DFT results

- ordered InSe₀.₅S₀.₅, 2D form, +3% biaxial strain in its plane: r2SCAN (remark: doubtful) E_vac − E_CBM 4.60 eV
- ordered CoGe₀.₁₂₅Si₀.₈₇₅ (R3): rSCAN computed band gap 0.00 eV
- Li₄O₆VY (C2): LDA computed band gap 1.86 eV
- rock-salt NbC (Fm-3m): LDA (remark: without LO-TO splitting) maximum zone-center phonon frequency (no LO-TO splitting) 551 cm^-1; vs expt.: zone-centre TO phonon = 17 THz (zone-centre optical mode, TO and LO not distinguished)
- ordered GaTe₀.₂₅Se₀.₆₂₅S₀.₁₂₅ (P3m1), -1.5% uniaxial strain along [11-20]: PBE+D3(BJ) a 3.832 Å, length of lattice vector c 32.20 Å, density ρ 5.076 g/cc, mean NN distance 2.476 Å, shortest Ga–X distance (X in the first shell) 2.409 Å, longest Ga–neighbour distance in the first coordination sphere 2.615 Å
- 2H-CuScO2 (P63/mmc): PBE static dielectric constant 14.1
- Ir2CoNi5Si8 (Pm), at 6 GPa: PBE a 5.224 Å, b-axis lattice constant 3.291 Å, length of lattice vector c 11.57 Å, density ρ 8.025 g/cc, mean NN distance 2.289 Å, shortest Co–X distance (X in the first shell) 2.240 Å
- O₄RhSr₂ (I4/mmm): WC near-Fermi-level density of states (DOS, window half-width ≈ 0.2 eV) 0.438 states/eV per atom, spin polarization near the Fermi level -38.84 %, largest atomic spin magnetic moment 0.531 μB
- ordered WGe₀.₅Si₀.₅O₄ (P3m1): PBEsol V/N 22.0 Å^3/atom
- CdPbSeTe (P3m1), on the lattice of CdHgSeTe: PBEsol computed direct band gap 1.388 eV
- BrOV, 2D form, on the lattice of TiOBr: PBEsol mean NN distance 2.183 Å, out-of-plane distance between the outermost atoms 5.195 Å, mean bond length between the V site and its 4 nearest neighbours 2.026 Å
- BiCs₂F₆Na (P4/mmm): PBEsol electron effective mass 0.52 m_e
- ordered Si₀.₅Ge₀.₅ (I-4m2): LDA (remark: doubtful: it includes the strain energy of another functional's geometry) E_form 0.24 eV per atom
- CGe₃Si₄ (P-43m): LAK (remark: doubtful) near-Fermi-level density of states (DOS, window half-width ≈ 0.2 eV) 0.013 states/eV per atom
- Li2ZrWO6 (R3), -1.5% biaxial strain in the (0001) plane: PBEsol (remark: doubtful) directionally averaged hole effective mass (harmonic mean) 2.054 m_e
- W4Se5Te3 (P3m1): PBE+D3(BJ) a 3.360 Å, length of lattice vector c 26.30 Å, density ρ 9.771 g/cc, mean NN distance 2.588 Å, shortest W–X distance (X in the first shell) 2.543 Å, longest W–neighbour distance in the first coordination sphere 2.713 Å